Calculated properties

At the r²SCAN+rVV10 level, LiI2Br (P1) shows a density of states effective mass of holes of 1.9 m0, a NV (300 K) of 6.7e+19 cm⁻³ and a VB1–VB2 splitting of 0.18 eV.
At the r²SCAN+rVV10 level, ZrSnF6 (P2/c) shows a density of states effective mass of holes of 1.7 m0, a NV (300 K) of 5.3e+19 cm⁻³ and a VB1–VB2 splitting of 0.43 eV.
At the r²SCAN+rVV10 level, Ge4Te9 (Pca2_1) shows a density of states effective mass of holes of 1.6 m0, a NV (300 K) of 5.2e+19 cm⁻³ and a VB1–VB2 splitting of 0.00 eV.
According to r²SCAN+rVV10, CdSn2O2BrCl (Cm) has a density of states effective mass of holes of 2.9 m0, a NV (300 K) of 1.2e+20 cm⁻³ and a VB1–VB2 splitting of 0.69 eV.
According to r²SCAN+rVV10, KLaI4 (P2/m) has a density of states effective mass of holes of 1.7 m0, a NV (300 K) of 5.8e+19 cm⁻³ and a VB1–VB2 splitting of 0.13 eV.
At the r²SCAN+rVV10 level, ThS3 (Cmcm) shows a density of states effective mass of holes of 1.8 m0, a NV (300 K) of 6.1e+19 cm⁻³ and a VB1–VB2 splitting of 0.44 eV.
According to r²SCAN+rVV10, tantalum dioxychloride (Cmcm) has a density of states effective mass of holes of 4.1 m0, a NV (300 K) of 2.1e+20 cm⁻³ and a VB1–VB2 splitting of 0.02 eV.
According to r²SCAN+U+rVV10, AlVCl6 (C2/c) has a density of states effective mass of holes of 6.6 m0, a NV (300 K) of 4.2e+20 cm⁻³ and a separation of the two highest valence bands in the VBM spin channel of 0.00 eV.
At the r²SCAN+rVV10 level, BiSbO3 (Pnnm) shows a density of states effective mass of holes of 5.6 m0, a NV (300 K) of 3.4e+20 cm⁻³ and a VB1–VB2 splitting of 0.00 eV.
According to r²SCAN+rVV10, CaPb2O2Br2 (C2/m) has a density of states effective mass of holes of 4.0 m0, a NV (300 K) of 2e+20 cm⁻³ and a VB1–VB2 splitting of 0.30 eV.
According to r²SCAN+rVV10, C13H8Cu2N2O5 (C2/c) has a density of states effective mass of holes of 14 m0, a NV (300 K) of 1.3e+21 cm⁻³ and a VB1–VB2 splitting of 0.00 eV.
At the r²SCAN+rVV10 level, ZrTe2S6 (C2/m) shows a density of states effective mass of holes of 1.0 m0, a NV (300 K) of 2.6e+19 cm⁻³ and a VB1–VB2 splitting of 0.35 eV.
At the r²SCAN+rVV10 level, PtGeF6 (C2/m) shows a density of states effective mass of holes of 18 m0, a NV (300 K) of 1.9e+21 cm⁻³ and a VB1–VB2 splitting of 0.24 eV.
At the r²SCAN+rVV10 level, ordered SnSe0.5S1.5 (Cm) shows a density of states effective mass of holes of 3.3 m0, a NV (300 K) of 1.5e+20 cm⁻³ and a VB1–VB2 splitting of 0.05 eV.
At the r²SCAN+rVV10 level, SnSiS3 (P2_1/c) shows a density of states effective mass of holes of 1.7 m0, a NV (300 K) of 5.6e+19 cm⁻³ and a VB1–VB2 splitting of 0.02 eV.
At the r²SCAN+rVV10 level, IrSeI (C2/m) shows a density of states effective mass of holes of 2.1 m0, a NV (300 K) of 7.6e+19 cm⁻³ and a VB1–VB2 splitting of 0.04 eV.
At the r²SCAN+rVV10 level, Se2O2F2 (C2) shows a density of states effective mass of holes of 1.3 m0, a NV (300 K) of 3.6e+19 cm⁻³ and a VB1–VB2 splitting of 2.08 eV.
According to r²SCAN+rVV10, Sb3O4F (Cc) has a density of states effective mass of holes of 7.4 m0, a NV (300 K) of 5e+20 cm⁻³ and a VB1–VB2 splitting of 0.47 eV.
According to r²SCAN+rVV10, C6H12MnN8O2 (C2/c) has a density of states effective mass of holes of 7.6 m0, a NV (300 K) of 5.3e+20 cm⁻³ and a separation of the two highest valence bands in the VBM spin channel of 0.10 eV.
According to r²SCAN+rVV10, Ga2AlTe3 (C2/m) has a density of states effective mass of holes of 1.1 m0, a NV (300 K) of 3e+19 cm⁻³ and a VB1–VB2 splitting of 0.10 eV.
At the r²SCAN+rVV10 level, Pb2As3O6Cl (Pnma) shows a density of states effective mass of holes of 3.3 m0, a NV (300 K) of 1.5e+20 cm⁻³ and a VB1–VB2 splitting of 0.00 eV.
At the r²SCAN+rVV10 level, MgPtF6 (C2/m) shows a density of states effective mass of holes of 11 m0, a NV (300 K) of 9.6e+20 cm⁻³ and a VB1–VB2 splitting of 0.20 eV.
At the r²SCAN+rVV10 level, C36H24N6O8S4Zn2 (P-1) shows a density of states effective mass of holes of 8.5 m0, a NV (300 K) of 6.2e+20 cm⁻³ and a VB1–VB2 splitting of 0.01 eV.
At the r²SCAN+rVV10 level, gallium telluride (C2/m) shows a density of states effective mass of holes of 0.81 m0, a NV (300 K) of 1.8e+19 cm⁻³ and a VB1–VB2 splitting of 1.20 eV.